[r2SCAN] Pd-Au-Al compound Pd6AuAl in #63: ρ_calc = 11.91 g/cc, E_compound − E_competing phases = 2 meV/atom, energy of cohesion = 4.32 eV per atom, density of states at the Fermi level = 0.55 per eV per atom
[r2SCAN] Cs2SrCaBr6 in P21/c: ρ_calc = 3.72 g/cc, E_compound − E_competing phases = 1 meV/atom, energy of cohesion = 3.59 eV per atom
[r2SCAN+rVV10] Ni3GeTe2 in P63/mmc: ρ_calc = 7.70 g/cc, energy of cohesion = 4.22 eV per atom, density of states at the Fermi level = 0.564 per eV per atom; vs measured: density 7.89 g/cm³ (hexagonal, X-ray density)
[r2SCAN] LuNi4Sn in F-43m: ρ_calc = 10.56 g/cc, energy of cohesion = 4.73 eV per atom, density of states at the Fermi level = 0.695 per eV per atom
[r2SCAN] LiF in Pnma: ρ_calc = 2.46 g/cc, E_compound − E_competing phases = 93 meV/atom, energy of cohesion = 4.31 eV per atom; vs measured: LiF (Fm-3m): cohesive energy 852 kJ/mol, or 4.42 eV per atom (atomization energy of the solid, per formula unit); LiF (rock-salt, Fm-3m): density 2.6 g/cm³
[r2SCAN] Ti4WSi5As5 in #85: ρ_calc = 6.35 g/cc, E_compound − E_competing phases = 58 meV/atom, energy of cohesion = 4.88 eV per atom, density of states at the Fermi level = 0.28 per eV per atom
[r2SCAN] tantalum nickel silicide Ta16Ni3Si4 in #89: ρ_calc = 14.17 g/cc, E_compound − E_competing phases = 144 meV/atom, energy of cohesion = 7.24 eV per atom, density of states at the Fermi level = 0.89 per eV per atom
[r2SCAN] CuPt-ordered In2AsP in R3m: ρ_calc = 5.14 g/cc, E_compound − E_competing phases = 7 meV/atom, energy of cohesion = 3.14 eV per atom
[r2SCAN] AgHgVO4 in Pnma: ρ_calc = 7.03 g/cc, energy of cohesion = 4.18 eV per atom
[r2SCAN+rVV10] strontium vanadium nitride SrVN2 in #129: ρ_calc = 5.04 g/cc, E_compound − E_competing phases = 99 meV/atom, energy of cohesion = 5.44 eV per atom
[r2SCAN+rVV10] Si2O3Cl2 in R-3: ρ_calc = 2.00 g/cc, E_compound − E_competing phases = 30 meV/atom, energy of cohesion = 5.44 eV per atom
[r2SCAN+rVV10] CdS (cadmium monosulfide) in #194: ρ_calc = 5.94 g/cc, energy of cohesion = 2.86 eV per atom; vs measured: CdS (P63mc): cohesive energy 538 kJ/mol (heats of formation); CdS (wurtzite, P63mc): density 4.84 g/cm³
[r2SCAN+rVV10] MgCdZn2Te4 in I-4: ρ_calc = 5.22 g/cc, E_compound − E_competing phases = 10 meV/atom, energy of cohesion = 2.71 eV per atom
[r2SCAN+rVV10] UO2(SO4) (uranyl sulphate) in #12: ρ_calc = 5.18 g/cc, energy of cohesion = 5.61 eV per atom; vs measured: UO2(SO4) (phase not stated): density 5.24 g/cm³
[r2SCAN] MgZnAl2As2Te2 in #26: ρ_calc = 4.29 g/cc, E_compound − E_competing phases = 71 meV/atom, energy of cohesion = 3.23 eV per atom
[PBEsol] Ta3RuSn2C in Fd-3m: ρ_calc = 13.48 g/cc, E_compound − E_competing phases = 132 meV/atom, density of states at the Fermi level = 0.31 per eV per atom